Simulation summary

HSE06 predicts that K3AlF6 (space group Fm-3m) has a calculated smallest direct gap of 8.555 eV. PBEsol predicts that LuCoAl$_{4}$ (space group Cmcm) has a density of 5.793 g/cm³, a mean distance to the nearest neighbour of 2.507 Å, a lattice constant a of 3.989 Å, a lattice constant b of 15.18 Å, a lattice constant c of 6.473 Å and a mean distance from the Lu site to its 15 nearest neighbours of 3.104 Å. r2SCAN gives Ba$_{2}$Ga$_{3}$Al$_{4}$Ge (space group P-4m2) ((001) biaxial strain, ε = +4.5%) (remark: doubtful) an energy relative to the unstrained cell of 28.53 meV/atom. sX-LDA gives C$_{7}$H$_{6}$N$_{2}$ (space group P2$_{1}$) (pressure: 2 GPa) a calculated band gap of 3.75 eV. PBEsol predicts that AuBi (space group P6$_{3}$/mmc) has an elastic constant C33 of 160.8 GPa, an elastic constant C44 of 27.98 GPa, a Poisson's ratio (Hill average) of 0.393, a longitudinal speed of sound in a polycrystal of 2.971 km/s, a transverse speed of sound in a polycrystal of 1.248 km/s and an elastic Debye temperature of 143.7 K. PET-OMat-S (machine-learned potential) gives MnReB$_{8}$ (space group P2/m) a lowest optical phonon at the zone centre (negative if imaginary) of 219.4 cm⁻¹. PBEsol+DMFT gives RuAsSe (space group P21) a calculated band gap of 0.92 eV. r2SCAN gives Ru$_{2}$Pt$_{7}$ (space group P-31m) a lattice constant a of 4.791 Å, a lattice constant c of 6.740 Å, a density of 19.43 g/cm³ and a mean distance to the nearest neighbour of 2.721 Å. LDA predicts that C$_{10}$H$_{8}$ClP$_{3}$ (space group P-1) has a mean electron effective mass of 2.30 electron masses. r2SCAN gives AuCu2Al (space group P21/m) a density of states within about 0.2 eV of the Fermi level of 0.257 states/eV per atom and an energy relative to the P4/mmm structure of 25.49 meV/atom. r2SCAN+rVV10 gives PtCuAl$_{2}$ (space group Cmme) a formation energy of -0.65 eV per atom. HISS+SOC predicts that Sr$_{2}$Pt$_{3}$ZnSb$_{4}$ (space group P-4m2) has a density of states within about 0.2 eV of the Fermi level of 0.236 states/eV per atom.